Simulation summary

| crystal | symmetry | theory | result |
|---|---|---|---|
| YPt7Ge2 | I4/mmm | r²SCAN | number of electrons in occupied 4p states per Ge atom 2.8; normalized first moment of the occupied Ge 4p projected density of states about E_F -5.12 eV |
| Cs2BaP4O12 | I-4 | r²SCAN | number of electrons in occupied 5p states per Cs atom 6.0; DOS-weighted average of E − E_VBM over occupied Cs 5p states -5.36 eV; number of electrons in occupied 5p states per Ba atom 5.9; DOS-weighted average of E − E_VBM over occupied Ba 5p states -9.33 eV; number of electrons in occupied 3p states per P atom 1.2; DOS-weighted average of E − E_VBM over occupied P 3p states -4.96 eV |
| Zr4In3 | P6/mmm | r²SCAN | number of electrons in occupied 4d states per Zr atom 3.1; normalized first moment of the occupied Zr 4d projected density of states about E_F -1.34 eV; number of electrons in occupied 5s states per In atom 1.0; normalized first moment of the occupied In 5s projected density of states about E_F -6.31 eV; number of electrons in occupied 5p states per In atom 2.4; normalized first moment of the occupied In 5p projected density of states about E_F -3.01 eV |
| ordered Cs0.5Rb0.5InCl4 | I-4 | r2SCAN+rVV10 | number of electrons in occupied 5p states per Cs atom 6.0; DOS-weighted average of E − E_VBM over occupied Cs 5p states -5.38 eV; number of electrons in occupied 4p states per Rb atom 6.0; DOS-weighted average of E − E_VBM over occupied Rb 4p states -8.10 eV; number of electrons in occupied 5s states per In atom 0.8; DOS-weighted average of E − E_VBM over occupied In 5s states -5.78 eV |
| LaGeSb | Cmcm | r2SCAN+rVV10 | number of electrons in occupied 4p states per Ge atom 2.7; normalized first moment of the occupied Ge 4p projected density of states about E_F -2.28 eV; number of electrons in occupied 5s states per Sb atom 1.6; normalized first moment of the occupied Sb 5s projected density of states about E_F -9.23 eV; number of electrons in occupied 5p states per Sb atom 3.3; normalized first moment of the occupied Sb 5p projected density of states about E_F -2.82 eV |
| CrTa2O6 | P-1 | r2SCAN+U | number of electrons in occupied 3d states per Cr atom 4.3; DOS-weighted average of E − E_VBM over occupied Cr 3d states -2.72 eV; number of electrons in occupied 5d states per Ta atom 2.3; DOS-weighted average of E − E_VBM over occupied Ta 5d states -7.05 eV; number of electrons in occupied 2p states per O atom 4.9; DOS-weighted average of E − E_VBM over occupied O 2p states -5.84 eV |
| La2Y9Sc | P4/mmm | r²SCAN | number of electrons in occupied 5d states per La atom 2.6; normalized first moment of the occupied La 5d projected density of states about E_F -1.08 eV; number of electrons in occupied 4f states per La atom 0.1; normalized first moment of the occupied La 4f projected density of states about E_F -0.62 eV; number of electrons in occupied 4d states per Y atom 2.0; normalized first moment of the occupied Y 4d projected density of states about E_F -0.93 eV |
| EuZn2Ge2 | I4/mmm | r²SCAN | number of electrons in occupied 4s states per Ge atom 1.5; normalized first moment of the occupied Ge 4s projected density of states about E_F -9.34 eV; number of electrons in occupied 4p states per Ge atom 3.4; normalized first moment of the occupied Ge 4p projected density of states about E_F -3.58 eV |